Computed values

Ag2 H6 Li1 Rh1 (Fm-3m) was studied in vdW-DF3-opt1, where its ω_max(Γ) of the simulation cell equals 2056 cm^-1, its Poisson's ratio (Voigt–Reuss–Hill average) equals 0.402, its isotropic aggregate V_P equals 3.919 km s⁻¹, its aggregate shear-wave velocity V_S equals 1.590 km s⁻¹ and its θ_D^el equals 262.3 K.
Within HSE06 hybrid DFT, Mg8 S1 Se1 Te6 (Pm) is found to have an ω_max(Γ) of the simulation cell of 312.5 cm^-1 and a mixing enthalpy with respect to Pmn21 Mg4STe3 and Pmn21 Mg4SeTe3 of 0.787 meV atom⁻¹.
AlS (C2/m) was studied in r2SCAN+D3(BJ), where its ω_max(Γ) of the simulation cell equals 505.5 cm^-1.
C1 Nb1 (Amm2) was studied in MACE-MPA-0 (machine-learned potential), where its ω_max(Γ) of the simulation cell equals 454.4 cm^-1.
Within DFT (PBEsol), Ag2 Be1 Sn1 Te4 (I-4) is found to have an ω_max(Γ) of the simulation cell of 438.3 cm^-1 and a m_h* (harmonic average over directions) of 0.244 m_e.
Within HSE06 hybrid DFT, Cu2 Li1 S3 Se1 V1 (Cm) is found to have an ω_max(Γ) of the simulation cell of 485.5 cm^-1 and a mixing enthalpy with respect to P-42m LiCu2VSe4 and P-42m LiCu2VS4 of -1.480 meV atom⁻¹.
Within HSE06+D3, Hg3Ga3TeSe2I3 (P31m) is found to have an ω_max(Γ) of the simulation cell of 262.4 cm^-1 and a mixing enthalpy with respect to P3m1 HgGaTeI and P3m1 HgGaSeI of -0.994 meV atom⁻¹.
Within r2SCAN meta-GGA, Mo1 Se6 W1 (C2/m) is found to have an ω_max(Γ) of the simulation cell of 269.2 cm^-1 and a mixing enthalpy with respect to Im-3 WSe3 and Im-3 MoSe3 of 0.996 meV atom⁻¹.
Within r2SCAN meta-GGA, Y4FeRuNi2 (I4/mmm) (remark: doubtful: the cells may be in different spin or electronic states, so their differences needn't come from the stated change) is found to have an ω_max(Γ) of the simulation cell of 218.2 cm^-1 and a mixing enthalpy with respect to P4/mmm Y2RuNi and P4/mmm Y2FeNi of 56.65 meV atom⁻¹.
Ge3 O8 Si1 (P1) was studied in DFT (PBEsol), where its ω_max(Γ) of the simulation cell equals 1007 cm^-1 and its mixing enthalpy with respect to I-4 SiO2 and I-4 GeO2 equals 7.986 meV atom⁻¹.
Ga1 In1 Sb2 Se2 (Pm) was studied in r2SCAN+D3(BJ), where its ω_max(Γ) of the simulation cell equals 248.7 cm^-1 and its mixing enthalpy with respect to Pm InSbSe and Pm GaSbSe equals 8.665 meV atom⁻¹.
Within MACE-MPA-0 (machine-learned potential), Ag2 In1 O4 Ti1 (C2/m) (keeping the Ag2CrInO4 lattice) is found to have an ω_max(Γ) of the simulation cell of 588.3 cm^-1.
Within HSE06 hybrid DFT, Ca4SnPbTe6 (C2/m) is found to have an ω_max(Γ) of the simulation cell of 191.9 cm^-1 and a mixing enthalpy with respect to Immm Ca2SnTe3 and Immm Ca2PbTe3 of 0.148 meV atom⁻¹.
Within SevenNet-l3i5+D3(BJ) (machine-learned potential), GeS2 (P21/c) is found to have an ω_max(Γ) of the simulation cell of 418.1 cm^-1.
Within PET-OMat-S (machine-learned potential), C2 Fe1 (Pmmn) is found to have an ω_max(Γ) of the simulation cell of 1489 cm^-1.
La1 Lu1 Nb2 O8 (I-4) was studied in DFT (PBEsol), where its ω_max(Γ) of the simulation cell equals 788.4 cm^-1.
Mg1 N1 S1 Sc1 (P4/mmm) was studied in DFT (PBEsol), where its ω_max(Γ) of the simulation cell equals 505.8 cm^-1.
Within PET-OMat-S (machine-learned potential), Pb1 S1 Se1 (Pmn2_1) is found to have an ω_max(Γ) of the simulation cell of 363.3 cm^-1.
Au4 Cs5 I2 Rb1 (C2/m) was studied in HSE06 hybrid DFT, where its ω_max(Γ) of the simulation cell equals 75.57 cm^-1 and its mixing enthalpy with respect to Immm Cs3Au2I and Immm Rb3Au2I equals 0.934 meV atom⁻¹.
Ag1 Ge2 Pt1 Sr1 (F222) was studied in MACE-MPA-0 (machine-learned potential), where its ω_max(Γ) of the simulation cell equals 180.1 cm^-1.
Ba1 Li1 P1 (P6_3/mmc) was studied in DFT (PBEsol), where its ω_max(Γ) of the simulation cell equals 361.9 cm^-1.
Within HSE06 hybrid DFT, BaGa2Te4 (P4/nbm) is found to have an ω_max(Γ) of the simulation cell of 238.4 cm^-1.
Cu3 Ta1 (P4/mmm) was studied in PET-OMat-S (machine-learned potential) (remark: doubtful), where its ω_max(Γ) of the simulation cell equals 151.3 cm^-1.
Ag2 Bi1 Cu2 Sb1 (P-4m2) was studied in MACE-MPA-0 (machine-learned potential), where its ω_max(Γ) of the simulation cell equals 156.2 cm^-1 and its mixing enthalpy with respect to F-43m AgCuSb and F-43m AgCuBi equals 0.034 meV atom⁻¹.